When Ge substituting for C in LaCo3CuC (P6/mmm) (1 in 6) is calculated with LDA (remark: doubtful: it includes the strain energy of another functional's geometry), the ΔE_sub is 1.72 eV.